First-principles data

orthorhombic barium metavanadate (space group C222, no. 21) was studied in DFT (r2SCAN), where its strongest infrared line equals 705 cm-1, its strongest infrared line's intensity equals 1887 km/mol, its total infrared intensity equals 8498 km/mol and its highest polar longitudinal frequency equals 1031 cm-1.